Calculated properties

* Nb2TaP3 in I4/mmm: PET-OMAD-S (machine-learned potential) energy of formation -0.65 eV per atom
* SnSi5C6 in P3m1: GGA-PBE (remark: doubtful: it includes the strain energy of another functional's geometry) energy of formation 0.00 eV per atom